Computed values

layered hexagonal AlN in P63/mmc, (10-10) surface, 11.4 Å film by MS2 → electron affinity 2.57 eV; vs lab value: AlN (wurtzite, P63mc): electron affinity 1.9 eV (298 K)
RbAgHfTe3(010) surface in P21/m, 8.3 Å slab by PW91 → electron affinity 3.27 eV